{"compound": "GaLi3F6(111) surface", "space_group": "Ia-3", "method": "r2SCAN+rVV10", "surface energy per unit area [J/m²]": 0.64}
{"compound": "TlFe(CO3)(SeO3)", "space_group": "P1", "system": "(01-2) surface", "method": "r2SCAN+U+rVV10", "remark": "may be polar", "surface energy per unit area [J/m²]": 0.43}
{"compound": "IrOsNbMg(210) surface", "space_group": "F-43m", "method": "r²SCAN", "surface energy per unit area [J/m²]": 2.92}
{"compound": "KHTe2O6F2", "space_group": "P1", "system": "(010) surface", "method": "r2SCAN+rVV10", "remark": "may be polar", "surface energy per unit area [J/m²]": 0.75}
{"compound": "Sb7Te(10-11) surface", "space_group": "R3m", "method": "r2SCAN+D4", "surface energy per unit area [J/m²]": 0.35}
{"compound": "Ag2Sm5Sb(102) surface", "space_group": "I4/mcm", "method": "r2SCAN+rVV10", "surface energy per unit area [J/m²]": 1.15}
{"compound": "Mn31ReN32", "space_group": "Pm-3m", "system": "(110) surface", "method": "r²SCAN", "surface energy per unit area [J/m²]": 1.57}
{"compound": "Sr3Cl2F4(103) surface", "space_group": "P4/nmm", "method": "r2SCAN+rVV10", "surface energy per unit area [J/m²]": 0.60}
{"compound": "Ta4CN3", "space_group": "P63/mmc", "system": "(20-23) surface", "method": "r²SCAN", "surface energy per unit area [J/m²]": 2.99}
{"compound": "Al3Cu(102) surface", "space_group": "P4/mmm", "method": "r²SCAN", "surface energy per unit area [J/m²]": 0.97}
{"compound": "Co3YB2(21-31) surface", "space_group": "P6/mmm", "method": "r²SCAN", "surface energy per unit area [J/m²]": 2.54}
{"compound": "ZnCuAgSiS4(010) surface", "space_group": "P21/c", "method": "r²SCAN", "surface energy per unit area [J/m²]": 0.32}